Relaxed structures from a DFT study of interstitial N at the coincidence interface of Al-terminated θ-CuAl2(001) with Ta-terminated WC-type TaN(0001)

They can include metastable forms and reference structures, such as a clean host or a free molecule. Learned potentials proposed many of the starting structures, and made any amorphous part.

A periodic cell (Al62Cu31N46Ta60), relaxed in r2SCAN with the first 48 atoms held:
199
Lattice="6.0007 6.0007 0 -12.0015 6.0007 0 -0.9272 -0.064 23.9931" pbc="T T T"
Cu -1.676 2.666 0.045
Cu 0.016 4.354 0.049
Al -8.408 5.082 0.227
Al -3.831 6.52 0.214
Al -1 6.489 0.239
Al 1.745 6.916 0.224
Al -7.107 9.763 0.186
Al -3.812 3.678 0.258
Al -6.543 7.135 0.324
Al -4.467 9.224 0.326
Al 0.644 2.031 0.43
Al 2.367 4.183 0.426
Al 4.484 6.301 0.42
Al -0.233 8.9 1.346
N -9.531 5.256 20.32
N -7.523 7.259 20.347
N -5.535 9.249 20.348
N -1.137 2.862 20.418
N -3.934 3.651 20.368
N -6.737 4.447 20.389
N 0.883 4.844 20.41
N -1.928 5.659 20.368
N -12.331 6.046 20.366
N -4.745 6.469 20.356
N 2.879 6.842 20.411
N 0.071 7.654 20.395
N -10.321 8.055 20.365
N -2.721 8.462 20.39
N -8.333 10.058 20.376
Ta -4.314 2.047 21.843
Ta -5.137 4.861 21.806
Ta -7.973 5.676 21.791
Ta -0.339 6.023 21.839
Ta -10.721 6.429 21.774
Ta -3.154 6.846 21.805
Ta -8.712 8.436 21.81
Ta -3.969 9.682 21.793
Ta -6.727 10.421 21.815
Ta -1.525 1.22 21.89
Ta 0.488 3.234 21.888
Ta -2.366 4.076 21.852
Ta 2.478 5.23 21.939
Ta -5.948 7.657 21.87
Ta -1.124 8.832 21.93
Cu -6.841 4.748 23.86
Cu -3.059 8.53 23.858
Cu -11.805 5.641 23.961
Cu -9.945 7.494 23.956
Cu -8.184 8.433 1.932
Cu -5.763 10.862 1.925
Cu -2.828 2.005 1.966
Cu 0.642 5.491 2.009
Cu -5.305 5.295 2.051
Cu -2.554 8.049 2.093
Al -1.321 3.984 2.471
Al -9.663 6.338 2.512
Al -0.542 1.179 2.986
Al 1.495 3.216 3.041
Al -4.56 3.163 3.349
Al -7.702 4.383 3.265
Al -3.246 6.025 3.303
Al -6.407 7.244 3.253
Al -4.464 9.182 3.264
Al -7.677 10.357 3.272
Al 2.504 6.177 3.395
Al -0.477 7.242 3.415
Cu -8.548 8.092 4.236
Cu -5.456 11.264 4.24
Cu -2.451 2.269 4.322
Cu -5.512 5.227 4.42
Cu 0.453 5.177 4.413
Cu -2.489 8.2 4.5
Al -3.386 4.315 5.424
Al -10.577 7.255 5.404
Al -6.518 9.184 5.35
Al 4.472 6.232 5.508
Al -6.447 3.166 5.594
Al -0.424 3.187 5.561
Al 2.537 4.224 5.55
Al -7.583 6.048 5.605
Al -4.547 7.312 5.556
Al -1.513 6.169 5.743
Al 1.45 7.208 5.685
Al -3.516 10.188 5.709
Cu -8.531 8.106 6.617
Cu -5.55 11.298 6.649
Cu -2.495 2.334 6.699
Cu -5.34 5.229 6.789
Cu 0.576 5.17 6.906
Cu -2.427 8.24 6.98
Cu -5.226 8.928 7.393
Al -7.585 10.12 7.74
Al 1.413 2.937 7.789
Al -9.526 6.129 7.949
Al -4.983 2.652 8.024
Al -7.349 4.285 7.979
Al -2.994 4.656 8.004
Al -0.726 1.052 8.133
Al -6.692 7.033 8.13
Al 2.489 6.02 8.294
Al -0.926 6.596 8.397
Al -3.941 7.135 8.514
Cu -0.718 3.858 8.558
Cu -3.497 9.687 8.918
Cu -2.689 2.373 8.98
Cu -5.615 10.953 9.003
Cu -5.246 4.992 9.143
Cu -8.647 8.202 9.053
N 2.375 5.373 10.136
Al 3.691 4.075 10.652
Al -1.171 2.877 10.828
Al -3.934 3.62 10.808
Al -6.887 4.415 10.828
Al 0.696 4.825 10.76
Al -9.603 5.294 10.825
Al -1.947 5.646 10.814
Al -7.481 7.184 10.849
Al -10.346 8.039 10.808
Al -5.471 9.237 10.793
Al -0.339 0.16 10.918
Al -4.763 6.498 10.942
Al 2.837 7.023 10.901
Al -0.028 7.672 10.851
Al -2.74 8.389 10.876
Ta -1.538 1.257 13.135
Ta -4.366 2.058 13.122
Ta 0.477 3.252 13.1
Ta -2.338 4.055 13.109
Ta -5.14 4.845 13.144
Ta 2.457 5.26 13.145
Ta -7.932 5.654 13.097
Ta -0.33 6.046 13.128
Ta -10.714 6.451 13.125
Ta -3.129 6.841 13.143
Ta -5.942 7.67 13.107
Ta -8.735 8.473 13.113
Ta -1.144 8.848 13.133
Ta -3.933 9.652 13.141
Ta -6.743 10.464 13.094
N -1.143 2.869 14.591
N -3.946 3.66 14.595
N -6.748 4.459 14.592
N 0.868 4.857 14.59
N -9.539 5.265 14.587
N -1.937 5.658 14.598
N -12.341 6.063 14.582
N -4.746 6.461 14.592
N 2.854 6.858 14.596
N -7.541 7.266 14.576
N 0.05 7.656 14.602
N -10.339 8.072 14.582
N -2.74 8.458 14.599
N -5.545 9.269 14.583
N -8.351 10.078 14.581
Ta -1.536 1.258 16.035
Ta -4.337 2.054 16.038
Ta 0.464 3.257 16.032
Ta -2.335 4.053 16.034
Ta -5.136 4.854 16.03
Ta 2.465 5.258 16.04
Ta -7.936 5.658 16.019
Ta -0.335 6.053 16.039
Ta -10.737 6.461 16.021
Ta -3.135 6.853 16.034
Ta -5.936 7.658 16.02
Ta -8.735 8.46 16.018
Ta -1.135 8.853 16.038
Ta -3.936 9.657 16.023
Ta -6.737 10.461 16.018
N -1.136 2.857 17.494
N -3.936 3.653 17.488
N -6.737 4.453 17.482
N 0.865 4.855 17.497
N -9.537 5.259 17.466
N -1.934 5.655 17.489
N -12.342 6.061 17.476
N -4.738 6.458 17.479
N 2.865 6.857 17.498
N -7.536 7.26 17.468
N 0.065 7.655 17.495
N -10.339 8.064 17.475
N -2.733 8.457 17.484
N -5.538 9.259 17.47
N -8.339 10.062 17.48
Ta -4.331 2.049 18.949
Ta -2.33 4.051 18.944
Ta -5.133 4.851 18.932
Ta -7.929 5.651 18.915
Ta -0.327 6.052 18.949
Ta -10.734 6.456 18.913
Ta -3.129 6.854 18.932
Ta -5.931 7.654 18.923
Ta -8.731 8.456 18.923
Ta -3.929 9.652 18.916
Ta -6.733 10.455 18.924
Ta -1.531 1.254 18.956
Ta 0.468 3.253 18.955
Ta 2.47 5.253 18.959
Ta -1.129 8.852 18.955

A periodic cell (Al62Cu31N46Ta60), relaxed in r2SCAN with the first 48 atoms held:
199
Lattice="6.0007 6.0007 0 -12.0015 6.0007 0 -0.9272 -0.064 23.9931" pbc="T T T"
Cu -1.676 2.666 0.045
Cu 0.016 4.354 0.049
Al -8.408 5.082 0.227
Al -3.831 6.52 0.214
Al -1 6.489 0.239
Al 1.745 6.916 0.224
Al -7.107 9.763 0.186
Al -3.812 3.678 0.258
Al -6.543 7.135 0.324
Al -4.467 9.224 0.326
Al 0.644 2.031 0.43
Al 2.367 4.183 0.426
Al 4.484 6.301 0.42
Al -0.233 8.9 1.346
N -9.531 5.256 20.32
N -7.523 7.259 20.347
N -5.535 9.249 20.348
N -1.137 2.862 20.418
N -3.934 3.651 20.368
N -6.737 4.447 20.389
N 0.883 4.844 20.41
N -1.928 5.659 20.368
N -12.331 6.046 20.366
N -4.745 6.469 20.356
N 2.879 6.842 20.411
N 0.071 7.654 20.395
N -10.321 8.055 20.365
N -2.721 8.462 20.39
N -8.333 10.058 20.376
Ta -4.314 2.047 21.843
Ta -5.137 4.861 21.806
Ta -7.973 5.676 21.791
Ta -0.339 6.023 21.839
Ta -10.721 6.429 21.774
Ta -3.154 6.846 21.805
Ta -8.712 8.436 21.81
Ta -3.969 9.682 21.793
Ta -6.727 10.421 21.815
Ta -1.525 1.22 21.89
Ta 0.488 3.234 21.888
Ta -2.366 4.076 21.852
Ta 2.478 5.23 21.939
Ta -5.948 7.657 21.87
Ta -1.124 8.832 21.93
Cu -6.841 4.748 23.86
Cu -3.059 8.53 23.858
Cu -11.805 5.641 23.961
Cu -9.945 7.494 23.956
Cu -8.194 8.42 1.942
Cu -5.781 10.878 1.92
Cu -2.846 2.019 1.954
Cu 0.624 5.496 1.988
Cu -5.364 5.274 2.079
Cu -2.603 8.01 2.066
Al -1.349 3.993 2.456
Al -9.669 6.314 2.534
Al -0.554 1.181 2.979
Al 1.488 3.195 3.018
Al -4.535 9.156 3.234
Al -7.728 4.358 3.262
Al -3.302 5.986 3.316
Al 2.506 6.157 3.336
Al -6.447 7.2 3.292
Al -7.677 10.335 3.283
Al -4.587 3.15 3.368
Al -0.527 7.227 3.386
Cu -5.487 11.252 4.242
Cu -2.464 2.273 4.299
Cu -8.574 8.081 4.257
Cu 0.423 5.132 4.358
Cu -2.571 8.181 4.444
Cu -5.553 5.182 4.471
Al -10.592 7.237 5.44
Al -6.544 9.165 5.381
Al 2.529 4.203 5.518
Al -3.435 4.282 5.499
Al 4.461 6.223 5.491
Al -0.425 3.167 5.582
Al -7.616 6.037 5.62
Al -4.633 7.228 5.603
Al 1.435 7.179 5.566
Al -0.535 9.098 5.602
Al -3.554 10.202 5.643
Al -1.55 6.152 5.675
Cu -5.569 11.267 6.638
Cu -2.479 2.281 6.68
Cu -8.532 8.111 6.654
Cu 0.564 5.181 6.842
Cu -5.492 4.99 6.867
Cu -2.597 8.209 6.866
Cu -5.23 8.917 7.405
Al -4.742 2.576 7.871
Al 1.55 3.136 7.891
Al -9.485 6.11 7.901
Al 2.698 6.091 7.896
Al -7.543 10.098 7.87
Al -0.474 1.181 8.033
Al -3.007 4.581 8.137
Al -6.662 6.963 8.116
Al -1.03 6.476 8.274
Al -7.117 3.535 8.397
Cu -0.657 3.869 8.6
Al -3.911 7.134 8.551
Cu -3.466 9.687 8.889
Cu -2.557 2.236 8.999
N -0.122 7.941 8.964
Cu -5.497 11.008 8.98
Cu -8.601 8.182 9.09
Cu -5.229 5.071 9.197
Al -3.85 3.608 10.803
Al 0.776 4.82 10.772
Al -9.585 5.312 10.82
Al -1.955 5.651 10.845
Al 2.806 6.842 10.834
Al 0.039 7.714 10.824
Al -10.335 8.053 10.821
Al -5.473 9.288 10.808
Al -8.318 10.033 10.764
Al -0.36 0.117 10.889
Al -1.146 2.858 10.862
Al -6.876 4.5 10.905
Al -7.455 7.201 10.885
Al -2.74 8.463 10.913
Al -4.733 6.555 10.967
Ta -1.533 1.25 13.129
Ta -4.335 2.055 13.103
Ta 0.477 3.248 13.106
Ta -2.322 4.062 13.113
Ta -5.125 4.848 13.145
Ta 2.472 5.245 13.092
Ta -7.933 5.662 13.122
Ta -0.321 6.053 13.114
Ta -10.718 6.45 13.12
Ta -5.933 7.67 13.126
Ta -8.727 8.46 13.14
Ta -1.124 8.852 13.123
Ta -3.923 9.658 13.15
Ta -6.728 10.452 13.115
Ta -3.121 6.851 13.16
N -1.135 2.862 14.587
N -3.934 3.659 14.588
N -6.736 4.462 14.594
N 0.869 4.859 14.577
N -9.538 5.267 14.596
N -1.923 5.663 14.595
N -12.338 6.062 14.586
N -4.738 6.461 14.601
N 2.861 6.856 14.582
N -7.533 7.265 14.594
N 0.066 7.658 14.588
N -10.336 8.068 14.588
N -2.731 8.463 14.603
N -5.539 9.269 14.595
N -8.343 10.068 14.586
Ta -1.533 1.256 16.032
Ta -4.329 2.053 16.03
Ta 0.468 3.258 16.03
Ta -2.328 4.054 16.032
Ta -5.128 4.853 16.032
Ta 2.469 5.258 16.029
Ta -7.929 5.657 16.028
Ta -0.326 6.054 16.032
Ta -10.735 6.46 16.024
Ta -3.127 6.854 16.037
Ta -5.93 7.657 16.03
Ta -8.733 8.46 16.026
Ta -1.126 8.854 16.036
Ta -3.93 9.658 16.029
Ta -6.734 10.461 16.025
N -1.133 2.857 17.493
N -3.931 3.652 17.486
N -6.731 4.452 17.483
N 0.87 4.856 17.494
N -9.533 5.258 17.471
N -1.928 5.655 17.488
N -12.34 6.062 17.478
N -4.732 6.457 17.482
N 2.868 6.856 17.493
N -7.532 7.259 17.474
N 0.071 7.656 17.491
N -10.338 8.064 17.478
N -2.726 8.457 17.485
N -5.535 9.259 17.475
N -8.338 10.064 17.481
Ta -4.329 2.048 18.947
Ta -2.328 4.051 18.943
Ta -5.129 4.85 18.932
Ta -7.927 5.651 18.918
Ta -0.325 6.052 18.947
Ta -10.733 6.456 18.914
Ta -3.126 6.853 18.933
Ta -5.929 7.654 18.926
Ta -8.73 8.457 18.925
Ta -3.926 9.652 18.919
Ta -6.732 10.455 18.926
Ta -1.53 1.255 18.955
Ta 0.47 3.254 18.954
Ta 2.471 5.253 18.956
Ta -1.126 8.851 18.954

A periodic cell (Al62Cu31N46Ta60), relaxed in r2SCAN with the first 48 atoms held:
199
Lattice="6.0007 6.0007 0 -12.0015 6.0007 0 -0.9272 -0.064 23.9931" pbc="T T T"
Cu -1.676 2.666 0.045
Cu 0.016 4.354 0.049
Al -8.408 5.082 0.227
Al -3.831 6.52 0.214
Al -1 6.489 0.239
Al 1.745 6.916 0.224
Al -7.107 9.763 0.186
Al -3.812 3.678 0.258
Al -6.543 7.135 0.324
Al -4.467 9.224 0.326
Al 0.644 2.031 0.43
Al 2.367 4.183 0.426
Al 4.484 6.301 0.42
Al -0.233 8.9 1.346
N -9.531 5.256 20.32
N -7.523 7.259 20.347
N -5.535 9.249 20.348
N -1.137 2.862 20.418
N -3.934 3.651 20.368
N -6.737 4.447 20.389
N 0.883 4.844 20.41
N -1.928 5.659 20.368
N -12.331 6.046 20.366
N -4.745 6.469 20.356
N 2.879 6.842 20.411
N 0.071 7.654 20.395
N -10.321 8.055 20.365
N -2.721 8.462 20.39
N -8.333 10.058 20.376
Ta -4.314 2.047 21.843
Ta -5.137 4.861 21.806
Ta -7.973 5.676 21.791
Ta -0.339 6.023 21.839
Ta -10.721 6.429 21.774
Ta -3.154 6.846 21.805
Ta -8.712 8.436 21.81
Ta -3.969 9.682 21.793
Ta -6.727 10.421 21.815
Ta -1.525 1.22 21.89
Ta 0.488 3.234 21.888
Ta -2.366 4.076 21.852
Ta 2.478 5.23 21.939
Ta -5.948 7.657 21.87
Ta -1.124 8.832 21.93
Cu -6.841 4.748 23.86
Cu -3.059 8.53 23.858
Cu -11.805 5.641 23.961
Cu -9.945 7.494 23.956
Cu -8.171 8.423 1.942
Cu -5.745 10.848 1.926
Cu -2.829 2.007 1.951
Cu 0.645 5.486 1.993
Cu -5.294 5.297 2.056
Cu -2.543 8.043 2.097
Al -1.278 3.944 2.462
Al -9.641 6.324 2.528
Al -0.522 1.162 2.985
Al 1.528 3.192 3.031
Al -4.547 3.175 3.342
Al -7.671 4.388 3.271
Al -3.251 6.045 3.329
Al 2.523 6.158 3.35
Al -6.37 7.255 3.264
Al -4.439 9.175 3.286
Al -7.642 10.342 3.289
Al -0.463 7.233 3.401
Cu -5.428 11.254 4.243
Cu -2.435 2.264 4.289
Cu -8.5 8.101 4.265
Cu 0.46 5.135 4.371
Cu -5.485 5.245 4.438
Cu -2.461 8.21 4.517
Al -3.352 4.304 5.432
Al -10.521 7.236 5.411
Al -6.471 9.186 5.392
Al 2.558 4.204 5.524
Al 4.484 6.216 5.497
Al -0.402 3.119 5.555
Al -6.412 3.189 5.564
Al -7.547 6.074 5.637
Al 1.442 7.213 5.603
Al -4.494 7.308 5.619
Al -1.488 6.163 5.722
Al -3.469 10.168 5.758
Cu -5.511 11.297 6.643
Cu -2.515 2.275 6.672
Cu -8.49 8.153 6.658
Cu 0.574 5.115 6.832
Cu -5.271 5.204 6.818
Cu -2.301 8.207 7.026
Cu -5.191 8.935 7.44
Al -7.547 10.178 7.843
Al 1.519 3.073 7.881
Al -7.325 4.334 7.949
Al 2.55 6.134 7.932
Al -9.472 6.181 7.949
Al -5.069 2.659 7.986
Al -0.63 1.046 8.094
Al -2.999 4.578 8.07
Cu -0.796 3.538 8.248
Al -6.63 7.048 8.182
Al -0.788 6.411 8.378
Al -3.844 7.099 8.522
Cu -3.42 9.681 8.91
Cu -2.754 2.238 8.985
Cu -5.472 11.004 8.986
Cu -8.589 8.26 9.089
Cu -5.248 5.004 9.177
N -0.394 6.118 10.234
Al -1.184 2.829 10.799
Al -3.898 3.591 10.799
Al -6.928 4.429 10.81
Al 0.853 4.787 10.759
Al -9.609 5.289 10.834
Al 0.059 7.83 10.847
Al -10.331 8.044 10.804
Al -5.511 9.287 10.804
Al -8.324 10.037 10.788
Al -0.359 0.102 10.902
Al -2.111 5.646 10.861
Al -4.8 6.535 10.939
Al 2.848 6.849 10.862
Al -7.504 7.2 10.885
Al -2.794 8.444 10.931
Ta -1.537 1.25 13.132
Ta -4.35 2.049 13.113
Ta 0.454 3.256 13.087
Ta -2.333 4.051 13.106
Ta -5.142 4.846 13.138
Ta 2.451 5.257 13.089
Ta -7.939 5.651 13.105
Ta -0.344 6.057 13.147
Ta -10.729 6.457 13.119
Ta -5.944 7.668 13.119
Ta -8.743 8.463 13.139
Ta -1.145 8.85 13.133
Ta -6.743 10.452 13.121
Ta -3.136 6.848 13.152
Ta -3.942 9.657 13.155
N -1.145 2.863 14.586
N -3.949 3.662 14.589
N -6.746 4.458 14.593
N 0.85 4.865 14.576
N -9.545 5.267 14.591
N -1.934 5.66 14.597
N -12.346 6.063 14.589
N -4.75 6.457 14.598
N 2.852 6.857 14.586
N -7.543 7.262 14.586
N 0.051 7.652 14.597
N -10.351 8.073 14.586
N -2.743 8.461 14.604
N -5.551 9.269 14.596
N -8.355 10.069 14.587
Ta -1.54 1.257 16.033
Ta -4.337 2.052 16.034
Ta 0.46 3.258 16.028
Ta -2.337 4.053 16.032
Ta -5.137 4.852 16.031
Ta 2.46 5.258 16.03
Ta -7.938 5.657 16.023
Ta -0.336 6.053 16.041
Ta -10.742 6.461 16.023
Ta -3.137 6.854 16.038
Ta -5.939 7.656 16.027
Ta -8.741 8.46 16.024
Ta -1.136 8.853 16.039
Ta -3.939 9.658 16.029
Ta -6.742 10.461 16.026
N -1.138 2.857 17.492
N -3.937 3.652 17.487
N -6.738 4.453 17.483
N 0.865 4.855 17.495
N -9.539 5.259 17.469
N -1.936 5.654 17.489
N -12.345 6.062 17.478
N -4.739 6.457 17.48
N 2.862 6.856 17.494
N -7.539 7.259 17.472
N 0.065 7.656 17.494
N -10.343 8.065 17.477
N -2.733 8.456 17.486
N -5.541 9.259 17.474
N -8.344 10.063 17.48
Ta -4.332 2.048 18.948
Ta -2.331 4.051 18.944
Ta -5.133 4.85 18.932
Ta -7.93 5.651 18.916
Ta -0.328 6.052 18.949
Ta -10.736 6.457 18.914
Ta -3.13 6.853 18.933
Ta -5.932 7.654 18.925
Ta -8.733 8.456 18.924
Ta -3.929 9.652 18.919
Ta -6.735 10.455 18.926
Ta -1.533 1.254 18.955
Ta 0.467 3.253 18.954
Ta 2.468 5.253 18.957
Ta -1.13 8.852 18.955

A periodic cell (Al62Cu31N46Ta60), relaxed in r2SCAN with the first 48 atoms held:
199
Lattice="6.0007 6.0007 0 -12.0015 6.0007 0 -0.9272 -0.064 23.9931" pbc="T T T"
Cu -1.676 2.666 0.045
Cu 0.016 4.354 0.049
Al -8.408 5.082 0.227
Al -3.831 6.52 0.214
Al -1 6.489 0.239
Al 1.745 6.916 0.224
Al -7.107 9.763 0.186
Al -3.812 3.678 0.258
Al -6.543 7.135 0.324
Al -4.467 9.224 0.326
Al 0.644 2.031 0.43
Al 2.367 4.183 0.426
Al 4.484 6.301 0.42
Al -0.233 8.9 1.346
N -9.531 5.256 20.32
N -7.523 7.259 20.347
N -5.535 9.249 20.348
N -1.137 2.862 20.418
N -3.934 3.651 20.368
N -6.737 4.447 20.389
N 0.883 4.844 20.41
N -1.928 5.659 20.368
N -12.331 6.046 20.366
N -4.745 6.469 20.356
N 2.879 6.842 20.411
N 0.071 7.654 20.395
N -10.321 8.055 20.365
N -2.721 8.462 20.39
N -8.333 10.058 20.376
Ta -4.314 2.047 21.843
Ta -5.137 4.861 21.806
Ta -7.973 5.676 21.791
Ta -0.339 6.023 21.839
Ta -10.721 6.429 21.774
Ta -3.154 6.846 21.805
Ta -8.712 8.436 21.81
Ta -3.969 9.682 21.793
Ta -6.727 10.421 21.815
Ta -1.525 1.22 21.89
Ta 0.488 3.234 21.888
Ta -2.366 4.076 21.852
Ta 2.478 5.23 21.939
Ta -5.948 7.657 21.87
Ta -1.124 8.832 21.93
Cu -6.841 4.748 23.86
Cu -3.059 8.53 23.858
Cu -11.805 5.641 23.961
Cu -9.945 7.494 23.956
Cu -2.85 2.041 1.942
Cu -5.778 10.932 1.938
Cu -5.35 5.367 2.046
Cu 0.607 5.534 2.009
Cu -8.254 8.492 1.96
Cu -2.586 8.134 2.093
Al -1.355 4.034 2.452
Al -9.655 6.374 2.571
Al -0.535 1.244 2.993
Al 1.479 3.289 3.058
Al -7.671 4.437 3.225
Al -6.423 7.346 3.241
Al -4.561 3.251 3.324
Al -3.257 6.087 3.279
Al -4.501 9.268 3.264
Al -7.654 10.406 3.309
Al 2.509 6.219 3.361
Al -0.493 7.313 3.42
Cu -2.439 2.358 4.268
Cu -8.539 8.212 4.31
Cu -5.47 11.348 4.3
Cu -5.499 5.306 4.417
Cu 0.455 5.269 4.422
Cu -2.499 8.296 4.481
Al -3.381 4.396 5.42
Al -0.419 3.303 5.549
Al -7.516 6.198 5.526
Al 4.516 6.315 5.508
Al -10.579 7.336 5.458
Al -4.588 7.403 5.496
Al -6.53 9.362 5.465
Al -6.454 3.257 5.587
Al 2.527 4.342 5.556
Al 1.47 7.348 5.575
Al -3.562 10.261 5.634
Al -1.523 6.266 5.738
Cu -2.504 2.433 6.655
Cu -8.507 8.325 6.713
Cu -5.336 5.317 6.8
Cu 0.589 5.397 6.908
Cu -2.499 8.322 6.945
Cu -5.498 11.398 6.877
Cu -5.178 8.935 7.387
Al -9.09 6.014 7.583
Al -0.418 1.635 7.838
Al 2.892 6.206 7.827
Al -4.874 2.643 7.981
Al -2.932 4.688 8.01
Al -7.207 4.146 8.089
Al 1.818 3.7 8.22
Al -6.631 7.089 8.22
Al -7.225 10.158 8.291
Al -0.992 6.777 8.39
Al -3.926 7.186 8.531
Cu -0.63 4.123 8.698
Cu -3.518 9.835 8.873
Cu -2.57 2.345 8.985
Cu -5.151 4.985 9.146
Cu -10.783 6.432 9.087
Cu -8.743 8.011 9.084
N -6.837 10.405 10.174
Al -5.44 9.216 10.691
Al -0.433 0.13 10.824
Al -3.88 3.594 10.812
Al 3.456 3.968 10.81
Al -6.816 4.425 10.848
Al 0.787 4.814 10.797
Al -1.895 5.631 10.798
Al 2.791 6.891 10.831
Al 0.009 7.646 10.834
Al -2.698 8.399 10.827
Al 1.574 2.03 10.864
Al -1.157 2.886 10.86
Al -9.487 5.279 10.866
Al -4.736 6.499 10.945
Al -7.467 7.185 10.907
Ta -1.549 1.225 13.117
Ta -4.351 2.045 13.118
Ta 0.46 3.218 13.112
Ta -2.334 4.042 13.118
Ta -5.128 4.834 13.145
Ta 2.461 5.232 13.097
Ta -7.925 5.625 13.119
Ta -0.328 6.029 13.132
Ta -10.738 6.409 13.138
Ta -3.118 6.834 13.133
Ta -5.932 7.651 13.115
Ta -8.74 8.417 13.136
Ta -1.136 8.833 13.12
Ta -3.94 9.631 13.126
Ta -6.744 10.424 13.133
N -1.144 2.845 14.591
N -3.943 3.644 14.595
N -6.739 4.442 14.596
N 0.862 4.838 14.587
N -9.541 5.241 14.588
N -1.933 5.646 14.598
N -12.355 6.031 14.586
N -4.736 6.447 14.594
N 2.852 6.843 14.584
N -7.538 7.243 14.589
N 0.056 7.645 14.595
N -10.35 8.041 14.593
N -2.736 8.446 14.594
N -5.553 9.258 14.588
N -8.345 10.047 14.584
Ta -1.541 1.242 16.032
Ta -4.335 2.041 16.035
Ta 0.462 3.242 16.034
Ta -2.333 4.041 16.034
Ta -5.133 4.841 16.032
Ta 2.462 5.242 16.032
Ta -7.934 5.642 16.025
Ta -0.333 6.041 16.036
Ta -10.74 6.442 16.025
Ta -3.131 6.842 16.032
Ta -5.935 7.643 16.025
Ta -8.739 8.443 16.026
Ta -1.132 8.841 16.036
Ta -3.935 9.642 16.023
Ta -6.741 10.443 16.029
N -1.137 2.847 17.493
N -3.935 3.644 17.488
N -6.735 4.443 17.483
N 0.866 4.846 17.495
N -9.537 5.247 17.468
N -1.932 5.646 17.488
N -12.344 6.051 17.478
N -4.736 6.449 17.479
N 2.864 6.846 17.494
N -7.536 7.249 17.472
N 0.066 7.647 17.493
N -10.341 8.052 17.478
N -2.731 8.448 17.483
N -5.537 9.248 17.473
N -8.343 10.052 17.481
Ta -4.331 2.044 18.949
Ta -2.33 4.046 18.944
Ta -5.131 4.846 18.932
Ta -7.929 5.646 18.917
Ta -0.327 6.047 18.948
Ta -10.735 6.45 18.915
Ta -3.128 6.849 18.932
Ta -5.931 7.649 18.925
Ta -8.732 8.45 18.925
Ta -3.928 9.647 18.918
Ta -6.734 10.449 18.927
Ta -1.532 1.249 18.956
Ta 0.467 3.248 18.955
Ta 2.469 5.248 18.958
Ta -1.128 8.847 18.954
